Simulation summary

| Crystal | Case | Method | Remark | Transition state (TS) energy with the zero set at the non-interacting neutral dangling bond, gas-phase H₂ and Al₀.₂₅Ga₀.₇₅N valence-band-edge hole [eV] |
|---|---|---|---|---|
| an N dangling bond (backed by two Ga and one Al) near the interface of Si3N4 on the polar faces of Al0.25Ga0.75N | 1.0 Å into the Al0.25Ga0.75N from interface 2, the N face, (000-1), of Al0.25Ga0.75N against Si3N4, total charge +1, reaction: N-H + H on an anion → bare N + H2 | hybrid DFT (HSE06) | one path at one site in one model; the bonds that change differ from those named; the H2 is bound to the site; a doubtful saddle; no saddle lies above both ends; more than one step, with one saddle converged; a lower spin state wasn't relaxed; not checked against measurements | -0.77 |